formula; space group; system; theory; remark; result
FeCo₃Ni₃; P6₃/m; neutral Co monovacancy, 28-atom cell; DFT-r2SCAN; -; "mean outward shift of the defect site's first shell of neighbours -0.026 Å; largest shift of a host atom 0.057 Å"
Ba₂TiNbO₆; P4/mmm; neutral O self-interstitial, 30-atom cell, from the pure elements; DFT-PBEsol; doubtful: two programs disagree under PBEsol; defect formation energy -0.45 eV
RuIr; Cm; -; rev-vdW-DF2; -; density of states within about 0.4 eV of the Fermi level 0.937 states/eV per atom
ScCoBN; P4/nmm; (100) surface, 4.9 Å film; DFT-PBEsol; -; density of states within about 0.2 eV of the Fermi level 0.727 states/eV per atom
TaNbGe; Pnma; (001) facet, 8.4 Å film; BEEF-vdW; -; density of states within about 0.2 eV of the Fermi level 0.632 states/eV per atom
BaTiBi3; P63/mmc; (10-10) surface, 19.5 Å film; DFT-HSE06; -; work function 3.66 eV
FeIr₄Zn; -; (110)-oriented slab, about 8 Å thick, with Mn for the outermost Fe; BEEF-vdW; -; work function 5.32 eV
KPbP; P6₃mc; (112̄0) facet, 4.1 Å film; DFT-r2SCAN; -; electron affinity 1.98 eV
MgNiO₃; Pnma; -; PET-OMat-S (machine-learned potential); -; volume 9.6 Å³/atom
FeCo₆Pd₂; C2/m; -; DFT-PBEsol; -; volume 11.6 Å³/atom
SrNiCuZn; R3m; -; DFT-HSE06; -; density of states within about 0.4 eV of the Fermi level 0.373 states/eV per atom
Pb6SSe4Te; P1; neutral S interstitial, 36-atom cell; CAM-B3LYP; doubtful; "calculated widest gap near the Fermi level 3.260 eV; calculated gap between filled and empty levels 3.260 eV"
U₂Fe₂Sn; P4/mbm; (100) facet, 3.6 Å film; DFT (LDA); doubtful: it includes the strain energy of another functional's geometry; surface energy 2.02 J/m2
BaMgCu₂; R3̄m; (112̄0) facet, 9.0 Å film; TM; doubtful: it includes the strain energy of another functional's geometry; surface energy 0.85 J/m2
Rh3IrGe4; Pm; neutral C interstitial, 32-atom cell, from the pure elements; DFT-HSE06; doubtful: it includes the strain energy of another functional's geometry; defect formation energy 1.61 eV
BaAu3Ge; P4/nmm; In substituting for Au (site 1 of 3), 16.7% In; DFT-HSE06; -; density of states within about 0.4 eV of the Fermi level 0.367 states/eV per atom